DFT results

When an O vacancy with added H near the interface of Al2O3 on Al0.25Ga0.75N(0001) (0.8 Å into the amorphous Al2O3 from interface 1, the Ga face, (0001), of Al0.25Ga0.75N against Al2O3) is calculated with HSE06 hybrid DFT (remark: one site in one model; a nearby site is lower; a lower state of another sort isn't counted; a lower structure may be missing; not checked against measurements), the H dissociation energy to an interstitial site 4.8 Å into a-Al2O3, midgap EF of Al0.25Ga0.75N (positive if bound) is -0.21 eV.